Calculated properties

At the r2SCAN+rVV10 level, wurtzite GaN doped with 33.3% Y on the cation sites ((0001) film at 0% biaxial strain, one quasi-random Ga32Y16N48 cell, single domain) (remark: this method missed its lab check) shows an out-of-plane d33,f of a substrate-clamped film of 8.72 pm/V.
At the DFT (LDA) level, Pca2₁ Hf0.5Zr0.5O2 with 6.25% Ge on the cation sites (stress-free, one quasi-random Hf15Zr15Ge2O64 cell, single domain, axis 1 the long one and 3 along the polarization as counted from fluorite) (remark: not checked against measurements) shows an effective d33,f of a film clamped by its substrate, along c of -4.48 pm/V.
At the DFT-r2SCAN level, Mg-Zr co-doped wurtzite AlN with 8.33% Mg and 8.33% Zr on the cation sites ((0001) film at -1% biaxial strain, one quasi-random Al40Mg4Zr4N48 cell, single domain) (remark: the same calculation in r2SCAN+rVV10 missed its lab check) shows an out-of-plane d33,f of a substrate-clamped film of 4.95 pm/V.
According to r2SCAN+rVV10, o-Hf0.5Zr0.5O2 (Pca2₁, polar) ((111) film at +2% biaxial strain, one quasi-random Hf16Zr16O64 cell, single domain, axis 1 the long one and 3 along the polarization as counted from fluorite) (remark: not checked against measurements) has an out-of-plane d33,f of a substrate-clamped film of -1.32 pm/V.
At the r2SCAN+rVV10 level, wurtzite AlN doped with 8.33% In on the cation sites ((0001) film at -3% biaxial strain, one quasi-random Al44In4N48 cell, single domain) (remark: this method missed its lab check) shows an out-of-plane d33,f of a substrate-clamped film of 2.13 pm/V.
At the DFT-r2SCAN level, Pca2₁ HfO2 with 6.25% Ti on the cation sites ((001) film at +2% biaxial strain, one quasi-random Hf30Ti2O64 cell, single domain, axis 1 the long one and 3 along the polarization as counted from fluorite) (remark: not checked against measurements) shows an out-of-plane d33,f of a substrate-clamped film of -6.45 pm/V.
According to DFT (LDA), HfO2 (polar orthorhombic Pca2₁) doped with Al on 6.25% of the cation sublattice and charge-balanced by vacancies on 1.56% of O sites ((001) film at -3% biaxial strain, one quasi-random Hf30Al2O63 cell, single domain, axis 1 the long one and 3 along the polarization as counted from fluorite) (remark: not checked against measurements) has an out-of-plane d33,f of a substrate-clamped film of -0.24 pm/V.
According to r2SCAN+rVV10, ZrO2 (polar orthorhombic Pca2₁) doped with In on 6.25% of the cation sublattice and charge-balanced by vacancies on 1.56% of O sites ((001) film at +2% biaxial strain, one quasi-random Zr30In2O63 cell, single domain, axis 1 the long one and 3 along the polarization as counted from fluorite) (remark: not checked against measurements) has an out-of-plane d33,f of a substrate-clamped film of -5.68 pm/V.
At the DFT-PBEsol level, ZrO2 (polar orthorhombic Pca2₁) doped with Zn on 3.12% of the cation sublattice and charge-balanced by vacancies on 1.56% of O sites ((001) film at 0% biaxial strain, one quasi-random Zr31ZnO63 cell, single domain, axis 1 the long one and 3 along the polarization as counted from fluorite) (remark: not checked against measurements) shows an out-of-plane d33,f of a substrate-clamped film of -3.98 pm/V.
At the r2SCAN+rVV10 level, Mg-Ti co-doped wurtzite AlN with 8.33% Mg and 8.33% Ti on the cation sites ((0001) film at 0% biaxial strain, one quasi-random Al40Mg4Ti4N48 cell, single domain) (remark: this method missed its lab check) shows an out-of-plane d33,f of a substrate-clamped film of 5.88 pm/V.
According to DFT-PBEsol, polar orthorhombic (Pca21) ZrO2 with Y on 6.25% of the cation sites and Ta on 6.25% of the cation sites ((001) film at 0% biaxial strain, one quasi-random Zr28Y2Ta2O64 cell, single domain, axis 1 the long one and 3 along the polarization as counted from fluorite) (remark: not checked against measurements) has an out-of-plane d33,f of a substrate-clamped film of -4.44 pm/V.
According to DFT-PBEsol, wurtzite GaN with B on 4.17% of the cation sites ((0001) film at -3% biaxial strain, one quasi-random Ga46B2N48 cell, single domain) (remark: the same calculation in r2SCAN+rVV10 missed its lab check) has an out-of-plane d33,f of a substrate-clamped film of 0.85 pm/V.
At the DFT-PBEsol level, polar orthorhombic Hf0.5Zr0.5O2 whose cation sites are 6.25% Al and 6.25% Y, with 3.12% of the O sites vacant to compensate (stress-free, one quasi-random Hf14Zr14Al2Y2O62 cell, single domain, axis 1 the long one and 3 along the polarization as counted from fluorite) (remark: not checked against measurements) shows an effective d33,f of a film clamped by its substrate, along c of -5.82 pm/V.
According to DFT (LDA), wurtzite ZnO with Mg on 33.3% of the cation sites ((0001) film at -1% biaxial strain, one quasi-random Zn32Mg16O48 cell, single domain) (remark: the same calculation in r2SCAN+rVV10 missed its lab check) has an out-of-plane d33,f of a substrate-clamped film of 5.63 pm/V.
At the DFT-r2SCAN level, wurtzite GaN ((0001) film at -1% biaxial strain, single domain) (remark: not checked against measurements) shows an out-of-plane d33,f of a substrate-clamped film of 1.48 pm/V.
At the DFT-r2SCAN level, wurtzite GaN doped with 16.7% In on the cation sites ((0001) film at -1% biaxial strain, one quasi-random Ga40In8N48 cell, single domain) (remark: the same calculation in r2SCAN+rVV10 missed its lab check) shows an out-of-plane d33,f of a substrate-clamped film of 1.88 pm/V.